Ag2GaAlSe2S2 (space group C2) was studied in r²SCAN, where its LTC in the direction of easiest heat flow at room temperature from the phonon Boltzmann equation at the r2SCAN level equals 0.73 W/mK.
Within r²SCAN, the (21-31) Be2Co3Lu surface (space group P6/mmm) is found to have an E_vac − EF of 4.0 eV.